Calculated properties

| Compound | Case | Method | Remark | E_ads (negative for stable adsorption) [eV] |
|---|---|---|---|---|
| amorphous Al2O3 bearing 7.2 OH per nm², with adsorbed NH | coverage 0.90 per nm², intact | RPBE-D3//r2SCAN+rVV10 | not checked against measurements; one small patch, and a learned potential made the glass; the surface is metastable, as it has a lower form; at best metastable, as a reacted form is lower in r2SCAN+rVV10; a bond of the surface opens | -1.42 |